{"formula": "(100) tetragonal TiAgAl2 surface", "sg": "I-4m2, No. 119", "case": "3.9 Å film", "xc": "HSE12", "theoretical energy gap [eV]": 0.0}